DFT results

Crystal & System & Method & Remark & Result \\
\hline
MeCHO adsorbed on amorphous SiO2 with 4.1 OH per nm² & coverage 0.69 per nm², intact & r2SCAN+rVV10 & one small patch, and a learned potential made the glass; the surface is metastable, as it has a lower form; at best metastable, as a reacted form is lower in r2SCAN+rVV10 & net QTAIM charge of the adsorbate 0.06 e; vacuum level shift upon adsorption 0.17 eV \\
HI on hydroxylated anatase TiO2(001) with 4.7 terminal OH per nm² & coverage 0.78 per nm², intact & r2SCAN+rVV10 & the real surface's reconstruction is left out; at best metastable, as a reacted form is lower in r2SCAN+rVV10 & net QTAIM charge of the adsorbate 0.01 e; vacuum level shift upon adsorption 0.16 eV \\
SiN adsorbate on NiSi2(111), Si-terminated & - & rev-vdW-DF2 & - & net atoms-in-molecules (AIM) charge of the adsorbate -0.95 e; work-function difference between the surface with and without the adsorbate, one adsorbate per 1.15 nm² 0.02 eV; highest unscaled harmonic adsorbate frequency ω_max 996 cm⁻¹ \\
CCHC(C)CHC adsorbate on Ru(10-11) & - & rev-vdW-DF2 & - & net atoms-in-molecules (AIM) charge of the adsorbate -1.62 e; work-function difference between the surface with and without the adsorbate, one adsorbate per 0.93 nm² -0.42 eV; highest unscaled harmonic adsorbate frequency ω_max 3032 cm⁻¹ \\
atomic O on the Si-terminated WSi2(112) surface (tetragonal phase) & - & rev-vdW-DF2 & the surface itself rearranges & net atoms-in-molecules (AIM) charge of the adsorbate -1.62 e; work-function difference between the surface with and without the adsorbate, one adsorbate per 1.24 nm² 0.02 eV; highest unscaled harmonic adsorbate frequency ω_max 580 cm⁻¹ \\
CHCC adsorbate on Al3Ti(110), Al-terminated & - & rev-vdW-DF2 & - & net atoms-in-molecules (AIM) charge of the adsorbate -3.03 e; work-function difference between the surface with and without the adsorbate, one adsorbate per 1.4 nm² -0.01 eV; highest unscaled harmonic adsorbate frequency ω_max 2953 cm⁻¹ \\
H* on Mo(110) with 5.3 pre-adsorbed Cl* per nm² & 1.12 nm² cell & rev-vdW-DF2 & - & net atoms-in-molecules (AIM) charge of the adsorbate -0.42 e; Δφ on adsorption 0.02 eV; highest unscaled harmonic adsorbate frequency ω_max 1278 cm⁻¹ \\
Cr(CO)6 on the TiN(111) surface passivated by a complete layer of NH where the next N layer would be & coverage 1.08 per nm², intact & r2SCAN+rVV10 & an idealized termination & net QTAIM charge of the adsorbate -0.06 e; ΔΦ 0.20 eV \\